First-principles data

Formula	Space group	Case	Theory	Remark	Result
rhombohedral SnHfO3	R3m, #160	-	HSE06	-	directionally averaged hole effective mass (harmonic mean) 0.928 m_e; highest Gamma-point phonon wavenumber of the calculated cell 802.0 cm-1
orthorhombic Y2SeO5	Aem2, #39	-	r2SCAN+rVV10	-	directionally averaged hole effective mass (harmonic mean) 1.947 m_e
TlSiS3	P-31m	-	r2SCAN+D4	-	directionally averaged hole effective mass (harmonic mean) 1.300 m_e
monoclinic Rb2KInI3Br	Pm, #6	-	PBEsol	doubtful	directionally averaged hole effective mass (harmonic mean) 1.340 m_e
trigonal Cd2SnSSe2	P3m1, #156	-	PBEsol	-	directionally averaged hole effective mass (harmonic mean) 0.544 m_e
rutile SnO2	P42/mnm	at 10 GPa	PBEsol	-	directionally averaged hole effective mass (harmonic mean) 1.329 m_e
monoclinic CdAl2GeSbAs3	Cm, #8	-	HSE06	-	directionally averaged hole effective mass (harmonic mean) 0.190 m_e
orthorhombic B4PAs2Sb	Pmm2, #25	-	r2SCAN	-	directionally averaged hole effective mass (harmonic mean) 0.229 m_e
Sc2S2Te	P-3m1	-	r2SCAN	-	directionally averaged hole effective mass (harmonic mean) 0.343 m_e
rock-salt CsF	-	+2.25% biaxial strain in the (001) plane	r2SCAN+SOC	-	directionally averaged hole effective mass (harmonic mean) 1.888 m_e
Ga6N5As	P31m	-	r2SCAN	-	directionally averaged hole effective mass (harmonic mean) 0.393 m_e
rhombohedral ordered In0.375Al0.625P0.75As0.25	R3m, #160	-	PBEsol	-	directionally averaged hole effective mass (harmonic mean) 0.269 m_e; G_H 37.94 GPa; Hill-averaged Young's modulus 97.36 GPa; elastic stiffness c11 132.1 GPa; elastic stiffness c12 49.01 GPa